First-principles data

Task: estimate the PBEsol, with independent particles result for Co3Ni8 in #12 (gap: HSE06).
Answer: thickness for an optical density of 3 at 193 nm 51 nm, film's refractive index n at 193 nm 1.29 and film's extinction coefficient k at 193 nm 2.17

Task: estimate the r2SCAN, with independent particles result for HfBi in #63 (gap: HSE06).
Answer: thickness for an optical density of 3 at 193 nm 40 nm, film's refractive index n at 193 nm 1.56 and film's extinction coefficient k at 193 nm 2.71

Q: What does r2SCAN+rVV10 with the gap of HSE06, with independent particles give for chalcopyrite zinc germanium diphosphide in #122 (gap: HSE06)?
A: The thickness for an optical density of 3 at 193 nm is 36 nm, the film's refractive index n at 193 nm is 2.03 and the film's extinction coefficient k at 193 nm is 2.92.

Q: What does r2SCAN, with independent particles give for Sc4SnS2 in #63 (gap: HSE06)?
A: The thickness for an optical density of 3 at 193 nm is 64 nm, the film's refractive index n at 193 nm is 1.50 and the film's extinction coefficient k at 193 nm is 1.70.

Task: estimate the PBEsol, with independent particles result for CaLa2C in P-3m1 (gap: HSE06).
Answer: thickness for an optical density of 3 at 193 nm 75 nm, film's refractive index n at 193 nm 0.92 and film's extinction coefficient k at 193 nm 1.51

Task: estimate the r2SCAN, with independent particles result for Ni6Si2B in P-62m (gap: HSE06).
Answer: thickness for an optical density of 3 at 193 nm 49 nm, film's refractive index n at 193 nm 2.13 and film's extinction coefficient k at 193 nm 2.12

Task: estimate the r2SCAN, with independent particles result for SrZn2Sb2 in #164 (gap: HSE06).
Answer: thickness for an optical density of 3 at 193 nm 54 nm, film's refractive index n at 193 nm 0.79 and film's extinction coefficient k at 193 nm 2.12

Q: What does PBEsol, with independent particles give for Sc3IrAl3Si2 in #189 (gap: HSE06)?
A: The thickness for an optical density of 3 at 193 nm is 43 nm, the film's refractive index n at 193 nm is 1.49 and the film's extinction coefficient k at 193 nm is 2.52.